[r²SCAN] C15 Laves phase BaRh₂: lattice constant a = 7.866 Å [measured: a = 7.852 Å (C15)]
[r2SCAN+D3(BJ)] Sn₃SSe₅ in No. 8, sheet, layer count 1: formation energy = -0.38 eV per atom
[r2SCAN+rVV10] 3R-molybdenum diselenide, sheet, 3L (remark: doubtful): ionization potential = 5.06 eV
[DFT-LDA] TlGaSeTe in No. 160 (remark: doubtful): density of states within about 0.2 eV of the Fermi level = 0.100 states/eV per atom
[DFT-LDA] Pb6Sn4SeS3Te6 in C2: formation energy = -0.37 eV per atom
[GGA-PBE] HfZrGe₂O₈ in No. 82: calculated widest gap near the Fermi level = 4.149 eV, calculated gap between filled and empty levels = 4.149 eV
[GGA-PBE] RbAgHfTe₃ in No. 11 (remark: doubtful: it includes the strain energy of another functional's geometry): formation energy = -0.76 eV per atom
[revPBE] GaAl₂N₃ in No. 6, substitutional Ti impurity at the Ga site (Ti_Ga) (site 1 of 2), 1 of 4 replaced (remark: doubtful: it includes the strain energy of another functional's geometry): substitution energy = -0.50 eV
[WC] Ta₃CN₂ in No. 38, (010) surface plane, film 9.2 angstroms in thickness: work function = 4.26 eV
[TPSS] TiTaSi4 in F222, Zr substituting for Ta, 25% Zr: density of states within about 0.4 eV of the Fermi level = 0.261 states/eV per atom
[GGA-PBEsol] GaAl₃ in No. 65, substitutional Si impurity at the Al site (Si_Al) (next to 8 Al and 4 Ga), 1 of 24 replaced: density of states within about 0.4 eV of the Fermi level = 0.393 states/eV per atom
[LAK] HgZnSeTe in No. 156, (112̄0) surface plane, film 6.5 angstroms in thickness (remark: doubtful: it includes the strain energy of another functional's geometry): surface energy = 0.22 J/m²